DFT results

the reaction MoO2Cl2* + AlH2* → AlH2Cl* + MoO2Cl* on Mo(110) was studied in harmonic transition-state theory on r2SCAN+rVV10//rev-vdW-DF2 (remark: the same calculation in rev-vdW-DF2 missed its lab check on barriers; close to its periodic image, so may depend on the cell's size; only an estimate, as no saddle converged), where its log10 of the forward rate constant in s⁻¹ (200 °C, per site at unit coverages) equals 6.6, its log10 of the forward rate constant in s⁻¹ (300 °C, per site at unit coverages) equals 7.7, its log10 of the forward rate constant in s⁻¹ (400 °C, per site at unit coverages) equals 8.5 and its log10 of the backward rate constant in s⁻¹ (300 °C, per site at unit coverages) equals 5.9.
Within harmonic transition-state theory on optB88-vdW//rev-vdW-DF2, the reaction chd* → cyclo[CH2CHCHCHCHCH]* + H* on Ru(0001) precovered with 1.9 (EtCp) per nm² (1.59 nm² cell, chd: 1,3-cyclohexadiene) (remark: the same calculation in rev-vdW-DF2 missed its lab check on clean surfaces' barriers; may be too fast, as any rise to the separated fragments isn't counted) is found to have a log10 of the forward rate constant in s⁻¹ (200 °C) of 9.9, a log10 of the forward rate constant in s⁻¹ (300 °C) of 10.4 and a log10 of the forward rate constant in s⁻¹ (400 °C) of 10.8.